Simulation summary

| crystal | symmetry | system | functional | result |
|---|---|---|---|---|
| CuIr₂Ba | R3m, no. 160 | -2.4% equibiaxial strain in (0001) | PET-OMat-S (machine-learned potential) | volume per atom 22.4 A^3/atom |
| HfAgInSn | Pmmm | - | DFT (r2SCAN) | λ 0.439; 300 K electron mean free path 8.783 nm |
| ordered Mo₁.₅W₀.₅N | Pmm2, no. 25 | - | LAK | density of states N(E) averaged over approximately EF ± 0.4 eV 0.372 states/eV per atom |
| ZnPd₃Mg₂ | P4/mmm, no. 123 | - | DFT (r2SCAN) | lowest zone-centre optic mode frequency (negative when imaginary) 83.36 cm⁻¹ |